Calculated properties

Formula, System, Functional, Lowest Wiberg bond order from Ce to the ligand's phosphoryl O, Maximum Wiberg bond index between Ce and ligand phosphoryl O, Wiberg bond index (WBI) between Ce and the hydroxo ligand, Lowest Ce–OH2 Wiberg bond index, Highest WBI among the Ce–H2O bonds
[Ce(C2H6O7P2)(OH)(H2O)5]⁺ dissolved in water, "dodecahedral, singlet, ligand bound by 2 phosphoryl O, protonated at alcohol O and phosphoryl O ×2; ligand, in any protonation state: 1-hydroxyethane-1,1-diphosphonate", ωB97M-V/SMD//B3LYP-D4 with no outer waters, 0.71, 0.73, 1.27, 0.26, 0.35